Computed values

PBEsol at r2SCAN's lattice run on zinc-blende InP (space group F-43m), C on P's site next to a vacancy of P, charge 0, C1 symmetry finished: mean bond length d_C–In from the defect C to its 3 nearest In atoms (64-atom host supercell, 1×1×1 k-mesh) = 2.211 Å